{"compound": "gaseous MoCl3(NH2)", "system": "name: amidotrichloromolybdenum", "method": "CCSD(T)//ωB97X-D3(BJ)", "remark": "not checked against measurements; spin-contaminated", "electron affinity (vertical) [eV]": 1.48}
{"compound": "gaseous CdI2", "system": "name: cadmium diiodide", "method": "ωB97M-V//ωB97X-D3(BJ)", "remark": "not checked against measurements; probably a little low, as the bonds to iodine come out too short", "electron affinity (vertical) [eV]": 0.60, "vertical detachment energy of the anion [eV]": 2.44}